When BN(CH3)2 adsorbed on Mo(110) is calculated with optB88-vdW//rev-vdW-DF2 (remark: the same calculation in rev-vdW-DF2 missed its lab check), the formation energy (gas-phase reference states: BH<sub>3</sub>, NH<sub>3</sub>, CH<sub>4</sub>, H<sub>2</sub>) is -0.84 eV.
When substitutional F at the O site in low-density amorphous InGaZnO<sub>4</sub> (ρ = 4.75 g/cm³) (at an O site originally bonded to Ga at 1.84 Å, Ga at 2.02 Å, In at 2.25 Å, Zn at 2.35 Å, Fermi level at the conduction band minimum, against ½F2 and ½O2) is calculated with HISS (remark: a learned potential made the glass; not checked against measurements; one site in one model; includes a lasting rearrangement of the glass), the defect formation energy, q = -1 is 0.21 eV.